First-principles data

When tetragonal Cu2GaBS4 (I-42m, No. 121) is calculated with HSE06, the formation enthalpy is -0.55 eV per atom. We ran PBE on orthorhombic SmNi2Zn (Pmma, No. 51) and found that its formation enthalpy is -0.40 eV per atom. We ran r²SCAN+rVV10 on orthorhombic NbSiCl8 (Immm, No. 71) and found that its mean atomic volume is 25.8 A^3/atom. We ran r2SCAN on monoclinic Sr2YIrO6 (P21/c, No. 14) and found that its formation enthalpy is -2.60 eV per atom. We ran r2SCAN on tetragonal Th2SnN2Br (P4/nmm, No. 129) and found that its mass density is 8.42 g/cm³, its energy relative to the most stable decomposition products is -53 meV/atom, its crystal binding energy relative to isolated atoms is 6.12 eV per atom and its electronic DOS g(EF) is 0.13 per eV per atom. We ran HSE06 on SrN2 (I4/mmm) (no spin) and found that its formation enthalpy is -0.32 eV per atom. We ran r²SCANh on monoclinic RbLiZn3O4 (Cm, No. 8) and found that its mean atomic volume is 12.5 A^3/atom. When triclinic TlAgF6 (P-1, No. 2) is calculated with AFQMC on cohesion (with the RPA's size correction), the atomisation energy per atom calculated with AFQMC is 2.68 eV per atom and the correlation fraction of the cohesive energy (E_coh^corr/E_coh) is 55 %. We ran r²SCAN+U, with Eu²⁺ and U = 5 eV on rhombohedral Eu3GeS4Br2 (R3, No. 146) and found that its energy position of the first unoccupied 4f state from r²SCAN+U is 10.6 eV and its r2SCAN+U energy of the highest occupied 4f state is 0.3 eV. We ran r²SCAN+U, with Eu²⁺ and U = 5 eV on hexagonal CaEu2H6 (P-62m, No. 189) and found that its energy gap Eg including the 4f states at the r2SCAN+U level is 1.92 eV. When orthorhombic KPbF3 (Cmcm, No. 63) is calculated with HSE06, the theoretical lowest direct bandgap is 5.21 eV. We ran r²SCAN+U on orthorhombic CdCr2O7 (Pnnm, No. 58) (no spin) and found that its mean atomic volume is 19.7 A^3/atom. When Tl3FeF6 (Fm-3m) is calculated with r²SCAN+U, the largest site-resolved magnetic moment is 4.07 μB, the magnetic polarization J is 0.00 T and the energy of the lowest non-ferromagnetic order relative to the ferromagnetic state is -6 meV per magnetic atom. We ran an optimally tuned hybrid with spin-orbit coupling on orthorhombic CsAuO2 (Cmcm, No. 63) and found that its theoretical energy band gap is 4.18 eV. When CaAc2Te2F4 (P-3m1) is calculated with HSE06, the magnetic moment per atom is 0.00 μB per atom. When LiAl(SO4)2 (C2/m) is calculated with HSE06, the mean atomic volume is 11.6 A^3/atom. We ran r2SCAN on cubic RhF6 (Im-3m, No. 229) and found that its mass density is 2.78 g/cm³, its energy relative to the most stable decomposition products is 21 meV/atom and its crystal binding energy relative to isolated atoms is 2.93 eV per atom. Experiment gives it a density of 3.1 g/cm³ (cubic, 298 K). We ran r2SCAN on triclinic RbP3O8 (P1, No. 1) and found that its mean atomic volume is 18.1 A^3/atom. When Be2MnO3 (Cc) is calculated with r²SCANh, the r²SCANh bandgap Eg is 4.26 eV and the difference between the direct and fundamental band gaps (r2SCANh) is 0.20 eV. When triclinic Na4Al3Ti3O12Cl (P1, No. 1) is calculated with r2SCAN, the mean atomic volume is 13.9 A^3/atom. When Rb2Np3O10 (I4/mmm) is calculated with r2SCAN, the largest site-resolved magnetic moment is 1.01 μB, the magnetic polarization J is 0.00 T and the energy of the lowest non-ferromagnetic order relative to the ferromagnetic state is -17 meV per magnetic atom. We ran r2SCAN on orthorhombic LuPtAl2 (Cmcm, No. 63) and found that its mean atomic volume is 18.2 A^3/atom. We ran PBE on tetragonal Ta4CrSiB2 (I4/mcm, No. 140) (no spin) and found that its formation enthalpy is -0.69 eV per atom. When Ni8O9 (I4/mmm) is calculated with r²SCAN+U, the mass density is 6.41 g/cm³ and the electronic DOS g(EF) is 0.31 per eV per atom.